Crystal	System	Functional	Remark	Result
clean (110) facet of W	reaction [C4H10O3Si]H* + MoCl5 → [C4H10O3Si]MoCl4* + HCl at a full inhibitor layer of butyltrihydroxysilane (bound by Si(nBu)(OH)3 → SiC4H11O3* + ½ H2; 5.4 per nm²), less one molecule per cell,, 1.48 nm² cell, gas at 10 Pa	transition-state theory on rev-vdW-DF2//r2SCAN+rVV10	not checked against measurements; an unconfirmed saddle; each molecule is taken to wait as the bound ion; the reference layer relaxed to a lower form; with estimated vibrations	log10 of the reaction probability at 400 °C -0.4
gas-phase abstraction Ru(cymene)(tmm) + CH3 → Ru(cyclo[C(C(CH3)2)CHCHC(CH3)CHCH])(tmm) + CH4	cymene: p-cymene, tmm: trimethylenemethane	transition-state theory with Eckart tunneling on ωB97M-V//ωB97X-D3(BJ)	not checked against measurements	high-pressure-limit log₁₀(reaction efficiency per collision) at 100 °C -8.3; high-pressure-limit log₁₀(reaction efficiency per collision) at 200 °C -7.6; high-pressure-limit log₁₀(reaction efficiency per collision) at 300 °C -7.0; high-pressure-limit log₁₀(reaction efficiency per collision) at 400 °C -6.6
amorphous SiO$_2$ with 4.1 OH per 100 Å² of surface	reaction [C4H9O3P]H* + Hf(NEtMe)4 → [C4H9O3P]Hf(NEtMe)3* + HNEtMe (Hf(NEtMe)4 = tetrakis(ethylmethylamido)hafnium) at a full inhibitor layer of butylphosphonic acid (bound by BuPO3H2 + OH* → PC4H10O3* + H2O; 3.4 per nm²), less one molecule per cell,, 1.45 nm² cell, gas at 10 Pa	transition-state theory on rev-vdW-DF2//r2SCAN+rVV10	not checked against measurements; an upper limit; one patch of a glass that a learned potential made; the slab has a lower form; with estimated vibrations	log10 of the reaction probability at 250 °C 0.0
addition reaction MoO$_2$Cl$_2$ + BCl$_3$ → MoO(BCl$_2$O)Cl$_3$ in the gas phase	-	transition-state theory with Eckart tunneling on ωB97M-V//ωB97X-D3(BJ)	not checked against measurements; part of the path wasn't followed, so the barrier may be higher; may be far slower at low pressure	high-pressure-limit log₁₀(reaction efficiency per collision) at 100 °C -7.3; high-pressure-limit log₁₀(reaction efficiency per collision) at 200 °C -7.0; high-pressure-limit log₁₀(reaction efficiency per collision) at 300 °C -6.8; high-pressure-limit log₁₀(reaction efficiency per collision) at 400 °C -6.6
silyl-transfer reaction InF$_3$ + SiH$_4$ → In(SiH$_3$)F$_2$ + HF in the gas phase	-	transition-state theory with Eckart tunneling on ωB97M-V//ωB97X-D3(BJ)	not checked against measurements	high-pressure-limit log₁₀(reaction efficiency per collision) at 100 °C -15.1; high-pressure-limit log₁₀(reaction efficiency per collision) at 200 °C -12.6; high-pressure-limit log₁₀(reaction efficiency per collision) at 300 °C -10.9; high-pressure-limit log₁₀(reaction efficiency per collision) at 400 °C -9.7
clean (110) facet of Mo	reaction MoCl5 → MoCl4* + Cl* at a full inhibitor layer of bis(dimethylamino)dimethylsilane (bound by SiMe2(NMe2)2 → SiC6H17N2* + ½ H2; 2.0 per nm²), 1.54 nm² cell, gas at 10 Pa	transition-state theory on rev-vdW-DF2//r2SCAN+rVV10	not checked against measurements; from a constrained structure, not a true saddle; the inhibitors move aside, over an unknown barrier; with estimated vibrations	log10 of the reaction probability at 400 °C 0.0
clean (111) facet of Pt	reaction [C4H9S]* + MoO2Cl2 → Cl* + [C4H9S]MoO2Cl at a full inhibitor layer of butanethiol (bound by BuSH → C4H9S* + ½ H2; 5.4 per nm²), less one molecule per cell,, 1.67 nm² cell, gas at 10 Pa	transition-state theory on optB88-vdW//r2SCAN+rVV10	not checked against measurements; from a constrained structure, not a true saddle; the products lie above the transition state; the top may be a constrained point on the way into the layer; with estimated vibrations	log10 of the reaction probability at 400 °C -9.2
the gas-phase addition MoOCl4 + N2H4 → Mo(NH2NH)(OH)Cl4	-	transition-state theory with Eckart tunneling on ωB97M-V//ωB97X-D3(BJ)	not checked against measurements; may be far slower at low pressure	high-pressure-limit log₁₀(reaction efficiency per collision) at 100 °C -11.5; high-pressure-limit log₁₀(reaction efficiency per collision) at 200 °C -10.5; high-pressure-limit log₁₀(reaction efficiency per collision) at 300 °C -9.8; high-pressure-limit log₁₀(reaction efficiency per collision) at 400 °C -9.2